Calculated properties

| Formula | Symmetry | Theory | Remark | Result |
|---|---|---|---|---|
| La₂N | P3̄m1, No. 164 | SevenNet-l3i5 (machine-learned potential) | doubtful: it relaxed to a cell whose proportions differ from the given one's by over 8% | shear modulus (Hill average) 9.13 GPa; Young's modulus (Hill average) 25.71 GPa; elastic constant C11 70.20 GPa; elastic constant C12 54.11 GPa; elastic constant C13 29.55 GPa; elastic constant C33 59.63 GPa |
| Ba₃O₉SnTi₂ | P3̄m1, No. 164 | DFT-PBEsol | - | shear modulus (Hill average) 107.7 GPa; Young's modulus (Hill average) 266.8 GPa; elastic constant C11 317.0 GPa; elastic constant C12 99.67 GPa; elastic constant C13 94.61 GPa |
| CsI₆RbZn₂ | Cm, No. 8 | SevenNet-l3i5 (machine-learned potential) | - | shear modulus (Hill average) 2.64 GPa; Young's modulus (Hill average) 6.64 GPa; highest zone-centre vibration of the computed cell 185.9 cm⁻¹; energy of mixing from CsZnI3 and RbZnI3 in the Cmc21 structure 0.597 meV/atom; Poisson's ratio (Hill average) 0.256; longitudinal speed of sound in a polycrystal 1.479 km/s |
| AlCuSn | Ima2, No. 46 | PET-OMat-S (machine-learned potential) | - | shear modulus (Hill average) 24.09 GPa; Young's modulus (Hill average) 64.48 GPa; highest zone-centre vibration of the computed cell 215.7 cm⁻¹; energy of mixing from Al2Cu and Sn2Cu in the I4/mcm structure 75.51 meV/atom; Poisson's ratio (Hill average) 0.338; longitudinal speed of sound in a polycrystal 3.927 km/s |
| AgIn₃P₂Se₂ | P4̄m2, No. 115 | DFT-PBEsol | - | shear modulus (Hill average) 20.84 GPa; Young's modulus (Hill average) 56.00 GPa; elastic constant C11 94.51 GPa; elastic constant C12 33.82 GPa; elastic constant C13 50.27 GPa; elastic constant C33 78.80 GPa |
| K₂MgTe₂ | Ibam, No. 72 | PET-OMAD-S+D3(BJ) (machine-learned potential) | - | shear modulus (Hill average) 7.34 GPa; Young's modulus (Hill average) 19.67 GPa; Poisson's ratio (Hill average) 0.341; longitudinal speed of sound in a polycrystal 2.959 km/s; transverse speed of sound in a polycrystal 1.455 km/s; elastic Debye temperature 149.8 K |
| AgCuAl2S4 | I-4 | PET-OMAD-S (machine-learned potential) | - | shear modulus (Hill average) 24.50 GPa; Young's modulus (Hill average) 66.69 GPa; elastic constant C11 100.6 GPa; elastic constant C12 70.82 GPa; elastic constant C13 68.89 GPa; elastic constant C33 100.8 GPa |
| C₄Cs₃N₄Rb | Fmm2, No. 42 | DFT-PBEsol | - | shear modulus (Hill average) 3.14 GPa; Young's modulus (Hill average) 8.72 GPa; energy of mixing from RbCN and CsCN in the Pmmn structure 0.468 meV/atom; Poisson's ratio (Hill average) 0.390; longitudinal speed of sound in a polycrystal 2.487 km/s; transverse speed of sound in a polycrystal 1.057 km/s |
| Ag₂S₂Se₂SiZn | Fmm2, No. 42 | PET-OMAD-S (machine-learned potential) | - | shear modulus (Hill average) 20.83 GPa; Young's modulus (Hill average) 56.46 GPa; Poisson's ratio (Hill average) 0.355; longitudinal speed of sound in a polycrystal 4.285 km/s; transverse speed of sound in a polycrystal 2.029 km/s; elastic Debye temperature 243.3 K |
| Al₂As₃In₄Sb₃ | P3m1, No. 156 | PET-OMat-S (machine-learned potential) | - | shear modulus (Hill average) 21.35 GPa; Young's modulus (Hill average) 55.26 GPa; elastic constant C11 71.66 GPa; elastic constant C12 32.70 GPa; elastic constant C13 25.95 GPa; elastic constant C33 90.42 GPa |
| PdO2 | P-3m1 | rVV10 | doubtful: it relaxed to a cell whose proportions differ from the given one's by over 8% | shear modulus (Hill average) 47.15 GPa; Young's modulus (Hill average) 117.9 GPa; elastic constant C11 300.1 GPa; elastic constant C12 79.95 GPa; elastic constant C13 34.15 GPa |
| AlBa₂O₆Ta | P4/mmm, No. 123 | DFT-PBEsol | - | shear modulus (Hill average) 114.8 GPa; Young's modulus (Hill average) 281.9 GPa; Poisson's ratio (Hill average) 0.228; longitudinal speed of sound in a polycrystal 6.564 km/s; transverse speed of sound in a polycrystal 3.897 km/s |
| AsHf₄N₂S | P6̄m2, No. 187 | PET-OMat-S (machine-learned potential) | - | shear modulus (Hill average) 104.6 GPa; Young's modulus (Hill average) 261.5 GPa; elastic constant C11 279.3 GPa; elastic constant C12 105.4 GPa; elastic constant C13 120.3 GPa; elastic constant C33 325.4 GPa |
| InGa5Sb6 | Pmm2 | PET-OMat-S (machine-learned potential) | - | shear modulus (Hill average) 25.42 GPa; Young's modulus (Hill average) 63.27 GPa; Poisson's ratio (Hill average) 0.245; Vickers hardness (empirical estimate) 3.838 GPa; longitudinal speed of sound in a polycrystal 3.758 km/s; transverse speed of sound in a polycrystal 2.185 km/s |
| Ag₃Mg | Pmmm, No. 47 | SevenNet-0 (machine-learned potential) | - | shear modulus (Hill average) 19.95 GPa; Young's modulus (Hill average) 55.15 GPa; Poisson's ratio (Hill average) 0.383; longitudinal speed of sound in a polycrystal 3.637 km/s; transverse speed of sound in a polycrystal 1.586 km/s; elastic Debye temperature 202.7 K |
| Br₄Cl₄CsFr₃ | Amm2, No. 38 | PET-MAD-S 1.6 (machine-learned potential) | - | shear modulus (Hill average) 8.24 GPa; Young's modulus (Hill average) 20.99 GPa; highest zone-centre vibration of the computed cell 250.4 cm⁻¹; energy of mixing from FrBrCl and CsBrCl in the C2/m structure -11.66 meV/atom; Poisson's ratio (Hill average) 0.273; longitudinal speed of sound in a polycrystal 2.485 km/s |
| ZnAl2SnN4 | I-42m | BEEF-vdW | - | shear modulus (Hill average) 89.30 GPa; Young's modulus (Hill average) 225.7 GPa; elastic constant C11 225.8 GPa; elastic constant C12 124.8 GPa; elastic constant C13 124.4 GPa |
| InN₄Sc₂Y | P4mm, No. 99 | PET-OMAD-S+D3(BJ) (machine-learned potential) | - | shear modulus (Hill average) 128.2 GPa; Young's modulus (Hill average) 314.7 GPa; elastic constant C11 385.9 GPa; elastic constant C12 91.14 GPa; elastic constant C13 108.6 GPa; elastic constant C33 340.2 GPa |
| BaF₆Ti | Fm3̄m, No. 225 | DFT (LDA) | - | shear modulus (Hill average) 16.69 GPa; Young's modulus (Hill average) 45.77 GPa; elastic constant C11 157.1 GPa; elastic constant C12 10.13 GPa; elastic constant C44 1.78 GPa |
| Mg₄SSeTe₂ | Pm, No. 6 | HISS | - | shear modulus (Hill average) 16.61 GPa; Young's modulus (Hill average) 44.39 GPa; highest zone-centre vibration of the computed cell 332.9 cm⁻¹; energy of mixing from Mg4STe3 and Mg4SSe3 in the Amm2 structure 17.88 meV/atom; Poisson's ratio (Hill average) 0.336; longitudinal speed of sound in a polycrystal 4.477 km/s |
| CaO₃Pd | Cmcm, No. 63 | PET-OMAD-S (machine-learned potential) | - | shear modulus (Hill average) 77.82 GPa; Young's modulus (Hill average) 199.6 GPa; Poisson's ratio (Hill average) 0.282; longitudinal speed of sound in a polycrystal 6.629 km/s; transverse speed of sound in a polycrystal 3.651 km/s; elastic Debye temperature 543.7 K |
| AgAlLaY | P4mm, No. 99 | PET-MAD-S 1.6 (machine-learned potential) | - | shear modulus (Hill average) 23.89 GPa; Young's modulus (Hill average) 62.49 GPa; elastic constant C11 67.46 GPa; elastic constant C12 40.93 GPa; elastic constant C13 47.60 GPa; elastic constant C33 88.36 GPa |
| As₂Ge₂NbTi | P4mm, No. 99 | SevenNet-0 (machine-learned potential) | - | shear modulus (Hill average) 44.75 GPa; Young's modulus (Hill average) 119.9 GPa; elastic constant C11 179.6 GPa; elastic constant C12 113.7 GPa; elastic constant C13 79.12 GPa; elastic constant C33 220.6 GPa |
| Ag₂CdO₄ | I4₁/a, No. 88 | DFT-PBEsol | - | shear modulus (Hill average) 43.44 GPa; Young's modulus (Hill average) 116.2 GPa; elastic constant C11 179.5 GPa; elastic constant C12 84.69 GPa; elastic constant C13 86.68 GPa |